Calculated properties

* reaction Mo(PhEt)* → Mo* + PhEt* on Mo(110) precovered with 8.0 O per nm², 1.12 nm² cell, PhEt: ethylbenzene: rev-vdW-DF2 (remark: this method missed its lab check on clean surfaces' barriers; the layer rearranges into a higher form than its reference, and a lower one may exist; only an estimate, as no saddle converged) reverse activation barrier from the separately adsorbed products 1.76 eV
* the reaction O2* → 2 O* on Ru(0001) precovered with 1.9 (Cp) per nm², 1.59 nm² cell: r2SCAN+rVV10//rev-vdW-DF2 (remark: the same calculation in rev-vdW-DF2 missed its lab check on clean surfaces' barriers; the saddle is mainly another motion than the bond's breaking) reverse activation barrier from the separately adsorbed products 4.10 eV